[a mean-field microkinetic model on rev-vdW-DF2 (worse than guessing on published processes)] thermal ALD of Rh on Rh(100) from Rh(MeCp)(chd), then N2H4, doses: 10 Pa for 2 s then 100 Pa for 10 s, with 5 s purges, chd: 1,3-cyclohexadiene (remark: this model missed its lab check; the model has no sink for the precursor's carbon, so any that stays limits growth; no growth of Rh, with solid C favoured; that may be false, as this functional puts deposition too far uphill): net Rh GPC at 100 °C = 0.00 atoms/nm², net Rh GPC at 200 °C = 0.00 atoms/nm², net Rh GPC at 300 °C = 0.00 atoms/nm²